C15 NaPt2 in Fd-3m was studied in DFT (PBE), where its net magnetization equals 0.0 μB per atom.
cubic TaNb3 in Fm-3m, cubic was studied in DFT (r2SCAN), where its net magnetization equals 0.0 μB per atom.